DFT results

The etch step (*N)2(*NH)SiF + HF(g) + HF(g) → (*N)(*NH)SiF2 + *NH + HF(g) (HF breaking the Si-N back bond (to *N), with a second HF as the proton's relay) on β-Si3N4(0001) with 6.0 F and 6.0 NH per nm² (1.50 nm² cell) was studied in HSE06-D3(BJ)//r2SCAN+rVV10 (remark: not checked against measurements; a better way to the gas may need less; the product has a lower form), where its energy required to desorb the volatile reaction product equals 0.28 eV.
Within RPBE//r2SCAN+rVV10, the etch step (*O)3Si(OCH3) + HF(g) + NH3(g) → (*O)2SiF(OCH3) + *OH + NH3(g) (HF breaking the Si-O back bond, with NH3 as the proton's relay) on α-cristobalite SiO2(101) surface with 4.9 OCH3 groups per nm² (computational cell spanning 1.63 nm² in the surface plane) (remark: not checked against measurements; a better way to the gas may need less) is found to have an energy required to desorb the volatile reaction product of 0.01 eV.
The etch step *Ga + *SbH2 + HF(g) → *Ga-F + SbH3(g) (HF turning SbH2 into SbH3; once the site has reacted with 2 HF) on (110)-oriented GaSb with a clean surface (simulation cell with a 1.58 nm² cross-section parallel to the surface) was studied in ωB97M-V//r2SCAN+rVV10 (remark: not checked against measurements; a better way to the gas may need less; the reference surface relaxed to a lower form), where its desorption energy of the gaseous reaction product equals 0.88 eV.
The etch step *RuO + *F → RuOF(g) (the Ru is an adatom, and takes F from the terrace) on Ru(10-10) bearing 1.1 terrace F per nm² (simulation cell with a 0.92 nm² cross-section parallel to the surface) was studied in rev-vdW-DF2//r2SCAN+rVV10 (remark: not checked against measurements; its electronic state is in doubt; r2SCAN+rVV10's magnetism here may be an artefact; the open-shell product is less sure; the product is barely a minimum), where its desorption energy of the gaseous reaction product equals 5.55 eV.